[PBEsol] Sr2AuAs in No. 166: θD from the mean sound velocity = 169.7 K
[r2SCAN] In2Ga3P3Se3 in No. 25: formation energy per atom = -0.57 eV per atom
[r2SCAN] Na3InP2 in No. 72: a = 6.684 angstrom, b lattice parameter = 13.77 angstrom, c = 6.438 angstrom, ρ_calc = 2.755 g/cm3, mean nearest-neighbour (NN) spacing = 2.738 angstrom, minimum first-shell distance around Na = 2.832 angstrom
[PET-OMAD-S (machine-learned potential)] ordered Bi2PSe1.5S0.5 in No. 8: Voigt–Reuss–Hill shear modulus = 19.26 GPa, VRH Young's modulus = 49.49 GPa, largest normal-mode wavenumber at the simulation cell's Brillouin-zone center = 410.8 cm-1, VRH Poisson's ratio = 0.284, longitudinal sound velocity vl (polycrystalline) = 2.896 km s⁻¹, S-wave velocity of the polycrystalline material = 1.589 km s⁻¹
[r2SCAN] YScO3 in No. 161: static dielectric constant κ = 17.5; vs lab value: YScO3 (amorphous): static permittivity 17 (film)
[PBEsol] Ba3SrTa2O9 in No. 164 (remark: without LO-TO splitting): maximum zone-center phonon frequency (no LO-TO splitting) = 828 cm-1
[PBEsol] ZrCo3B in No. 221: formation energy per atom = -0.46 eV per atom
[PET-OMat-S+D3(BJ) (machine-learned potential)] Li2TeIBr5 in No. 8, uniaxially strained by +2% along [100]: total energy per atom referenced to zero strain = 1.341 meV per atom, uniaxial stress (+ tensile, − compressive) = 0.743 GPa
[r²SCAN+D4] KAgCdS2 in P2/c: one-third of the trace of the high-frequency dielectric tensor = 4.452, direction-averaged n(0) = 2.110
[LDA] CoPd3 in No. 123: near-Fermi-level density of states (DOS, window half-width ≈ 0.2 eV) = 1.065 states/eV per atom, near-EF spin polarization = -43.64 %, largest on-site spin moment = 1.916 Bohr magnetons; vs lab value: CoPd3 (phase not stated): ordered moment 2 μB (for Co, neutron diffraction)
[r2SCAN] MoGeO2 in No. 12, (010) in-plane biaxial strain of -1% (remark: doubtful; without LO-TO splitting): maximum zone-center phonon frequency (no LO-TO splitting) = 589 cm-1
[PBEsol] ordered Mg0.5Cd0.25Zn0.25Se0.75S0.25 in No. 8: formation energy per atom = -0.95 eV per atom
[PBEsol] Ni5GeSn in No. 123: compression modulus = 171 GPa
[LDA] MgZnS2 in R-3m: lowest Γ-point phonon frequency excluding acoustic modes (imaginary reported as negative) = 77.94 cm-1
[WC] CaPb2SnTe4 in No. 10, uniaxially strained by +1.2% along [001]: calculated Eg^dir = 0.475 eV
[PET-OMat-S (machine-learned potential)] ZrPd2P2 in P-3m1: Voigt–Reuss–Hill shear modulus = 52.77 GPa, VRH Young's modulus = 140.9 GPa, elastic stiffness coefficient c11 = 212.6 GPa, elastic stiffness coefficient c12 = 111.9 GPa, elastic stiffness coefficient c13 = 109.0 GPa, elastic stiffness coefficient c33 = 197.9 GPa
[PET-OMAD-S (machine-learned potential)] RuAl2 in No. 139: atomic volume = 13.7 Å³/atom
[PET-OMAD-S (machine-learned potential)] InGa2PAs2 in Cm: θD from the mean sound velocity = 294.6 K
[v2-sregTM] Ca2CoNiIn4 in No. 38, fixed Ca2NiAuIn4 cell: calculated band gap Eg = 0.00 eV
[PBEsol] rhombohedral BiFeO3 in R3c, -1.5% uniaxial strain along [0001]: largest on-site spin moment = 3.507 Bohr magnetons, total energy per atom referenced to zero strain = 1.057 meV per atom, uniaxial stress (+ tensile, − compressive) = -1.868 GPa; vs lab value: unstrained BiFeO3 (R3c): ordered moment 3.75 μB (for Fe)
[PBEsol] Y2ScInN4 in Pmm2, -3.6% uniaxial strain along [001]: atomic volume = 12.8 Å³/atom
[PBEsol] ordered BaLaAgSe0.5S2.5 in No. 8, fixed Sr2La2Ag2SeS5 cell (remark: without LO-TO splitting): maximum zone-center phonon frequency (no LO-TO splitting) = 303 cm-1
[r²SCAN+SOC] Hf3TaCN3 in No. 47: near-Fermi-level density of states (DOS, window half-width ≈ 0.2 eV) = 0.299 states/eV per atom
[PBEsol] NaLaAuBi in No. 216: atomic volume = 26.6 Å³/atom
[LDA] SrCaAuBi in No. 216: Voigt–Reuss–Hill shear modulus = 22.33 GPa, VRH Young's modulus = 58.16 GPa, elastic stiffness coefficient c11 = 93.89 GPa, elastic stiffness coefficient c12 = 26.51 GPa, elastic stiffness coefficient c44 = 16.86 GPa
[r2SCAN] CaAlGa3 in No. 119: ρ_calc = 4.632 g/cm3, mean nearest-neighbour (NN) spacing = 2.675 angstrom, a = 4.283 angstrom, c = 10.80 angstrom, avg. NN distance at the Al site (8 neighbors) = 2.814 angstrom
[MACE-MPA-0 (machine-learned potential)] AgCu2SbTe4 in No. 121, (110) in-plane biaxial strain of -1.5%: total energy per atom referenced to zero strain = 2.644 meV per atom, ⟨σ∥⟩ (tension positive) = -0.928 GPa
[r2SCAN] YZnCuSi2 in I-4m2: near-Fermi-level density of states (DOS, window half-width ≈ 0.2 eV) = 0.272 states/eV per atom, orientationally averaged unscreened plasma frequency = 3.676 eV, in-plane Drude plasma frequency = 3.703 eV, ωp ∥ c = 3.621 eV, ρ0λ averaged over transport directions = 23.10 10⁻¹⁶ Ω m², ρλ figure of merit for basal-plane transport = 23.71 10⁻¹⁶ Ω m²
[PBEsol] SnGe4C in No. 119, at a pressure of 3 GPa: near-Fermi-level density of states (DOS, window half-width ≈ 0.2 eV) = 0.244 states/eV per atom
[MACE-MPA-0 (machine-learned potential)] SrPd2Ga in R-3m: atomic volume = 22.5 Å³/atom
[PBEsol] ScGa4AlP6 in No. 156: atomic volume = 21.0 Å³/atom
[r2SCAN] In5Sb3Te3 in No. 25: calculated Eg^dir = 0.276 eV